Calculated properties

Within B3LYP-D4/C-PCM with 12 explicit outer waters, [Ni(H₂PO₄)₃(H₂O)₃]⁻(aq) (octahedral, triplet, ligand bound by 3 phosphoryl O, protonated at phosphoryl O ×6; ligand, in any protonation state: phosphate) is found to have a d_av(Ni–O_phosphoryl) of 2.075 Å, a mean Ni–O(water) bond distance of 2.117 Å, a count of donated hydrogen bonds to outer-sphere water of 6 and a number of solute–outer water hydrogen bonds with the solute as acceptor of 9.